Calculated properties

orthorhombic SnS(100) deposited on cubic LaAlO$_{3}$(110) by r2SCAN+rVV10 with HSE06 band edges => valence-band edge of the film above that of the substrate 2.93 eV, conduction-band edge of the film above that of the substrate -0.707 eV
orthorhombic Zn$_{2}$SnO$_{4}$(001) [spinel (100)] deposited on orthorhombic Ba$_{2}$ZnSb$_{2}$(110) by r2SCAN+rVV10 with HSE06 band edges => valence-band edge of the film above that of the substrate -2.83 eV, conduction-band edge of the film above that of the substrate -0.634 eV
zinc-blende ZnTe(100) deposited on trigonal BaZnO$_{2}$(01$\bar{1}$2) by r2SCAN+rVV10 with HSE06 band edges => valence-band edge of the film above that of the substrate 2.20 eV, conduction-band edge of the film above that of the substrate 0.258 eV
rhombohedral CrI$_{3}$(0001) deposited on cubic Ge(111) by r2SCAN+rVV10 with HSE06 band edges => valence-band edge of the film above that of the substrate -1.05 eV, conduction-band edge of the film above that of the substrate -0.247 eV
cubic ZnSe(110) deposited on ilmenite-type CaSnO$_{3}$(01$\bar{1}$2), lattice match 2 by r2SCAN+rVV10 with HSE06 band edges => valence-band edge of the film above that of the substrate 1.86 eV, conduction-band edge of the film above that of the substrate -0.599 eV
I-42m Cu2ZnGeS4(103) on I-42d CuGaS2(103), fit 2 by r2SCAN+rVV10 with HSE06 band edges => valence-band edge of the film above that of the substrate 0.0849 eV, conduction-band edge of the film above that of the substrate -0.437 eV
cubic BaZrO$_{3}$(100) deposited on tetragonal Sr$_{3}$Ti$_{2}$O$_{7}$(001) by r2SCAN+rVV10 with HSE06 band edges => valence-band edge of the film above that of the substrate -0.0988 eV, conduction-band edge of the film above that of the substrate 1.13 eV
cubic ZrOS(110) deposited on cubic InP(110) by r2SCAN+rVV10 with HSE06 band edges => valence-band edge of the film above that of the substrate -1.65 eV, conduction-band edge of the film above that of the substrate 0.455 eV